DFT results

SiH2(NEt2)2 adsorbed on hydroxylated monoclinic ZrO2(-111), with 4.5 bridging OH per nm², coverage 0.75 per nm², intact; r²SCAN+rVV10 (remark: a bond of the surface opens); largest change in d(C–N) from the free to the adsorbed molecule: 0.031 Å
Zr(NEtMe)4 adsorbed on bare Cu2O(111), coverage 0.81 per nm², intact; r²SCAN+rVV10 (remark: the surface is metastable, as it has a lower form); largest change in d(C–N) from the free to the adsorbed molecule: -0.040 Å